Calculated properties

Task: estimate the r2SCAN+rVV10 result for cubic CdO₂.
Answer: net magnetization 0.0 μB/atom

Task: estimate the DFT (r2SCAN) result for LaAgSi (P-6m2).
Answer: net magnetization 0.0 μB/atom

Task: estimate the r2SCAN+rVV10 result for SrGeH₆ (R3̄m, rhombohedral).
Answer: net magnetization 0.0 μB/atom

Q: What does r2SCAN+rVV10 give for BeTiB (P6̄m2, hexagonal)?
A: The net magnetization is 0.0 μB/atom.

Task: estimate the r2SCAN+rVV10 result for Al₃CuMgSb₄ (P4̄3m, cubic).
Answer: net magnetization 0.0 μB/atom

Task: estimate the DFT (r2SCAN) result for Mo₂NbTi₂ (I4/mmm, tetragonal).
Answer: net magnetization 0.0 μB/atom

Task: estimate the DFT (r2SCAN) result for HgPtPd₄Se (P4/mmm, tetragonal).
Answer: net magnetization 0.0 μB/atom

Task: estimate the r2SCAN+rVV10 result for α-Cs₃Sb₂Cl₉ (P3̄m1, trigonal).
Answer: net magnetization 0.0 μB/atom

Q: What does DFT (r2SCAN) give for MoZrP (P6̄2m, hexagonal)?
A: The net magnetization is 0.0 μB/atom.

Q: What does r2SCAN+rVV10 give for Rh₃ThB₂ (P6/mmm, hexagonal) (remark: the magnetic order is undecided)?
A: The net magnetization is 0.0 μB/atom.

Q: What does DFT (r2SCAN) give for IrCuBa₂N₂ (Pmmm, orthorhombic)?
A: The net magnetization is 0.0 μB/atom.

Q: What does r2SCAN+rVV10 give for AcSbTe₃Se (P4/nmm, tetragonal)?
A: The net magnetization is 0.0 μB/atom.

Q: What does DFT (r2SCAN) give for CsRh2S2 (I4/mmm) (remark: the magnetic order is undecided)?
A: The net magnetization is 0.3 μB/atom.

Q: What does r2SCAN+rVV10 give for CsBS₂ (I4/mcm, tetragonal)?
A: The net magnetization is 0.0 μB/atom.

Q: What does r2SCAN+rVV10 give for AgPt2Se3 (P-3m1)?
A: The net magnetization is 0.0 μB/atom.

Task: estimate the DFT (r2SCAN) result for ThLaP₂ (R3̄m, rhombohedral).
Answer: net magnetization 0.0 μB/atom

Task: estimate the r2SCAN+rVV10 result for AgAl2SbTe2 (I-4m2).
Answer: net magnetization 0.0 μB/atom

Task: estimate the DFT (r2SCAN) result for Ga₂CuMg (Cmcm, orthorhombic).
Answer: net magnetization 0.0 μB/atom

Task: estimate the DFT (r2SCAN) result for Ga₂LaSr₂N₃ (I4/mmm, tetragonal).
Answer: net magnetization 0.0 μB/atom

Q: What does r2SCAN+rVV10 give for ScCsGeCl₆ (F4̄3m, cubic)?
A: The net magnetization is 0.0 μB/atom.

Task: estimate the r2SCAN+rVV10 result for NbInHg₂F₆ (R3, rhombohedral).
Answer: net magnetization 0.0 μB/atom

Q: What does r2SCAN+rVV10 give for LiAsTe₂ (R3̄m, rhombohedral)?
A: The net magnetization is 0.0 μB/atom.

Q: What does DFT (r2SCAN) give for Pb₂GeS₄ (Ibam, orthorhombic)?
A: The net magnetization is 0.0 μB/atom.

Task: estimate the DFT (r2SCAN) result for LiAl(TeO3)2 (P21).
Answer: net magnetization 0.0 μB/atom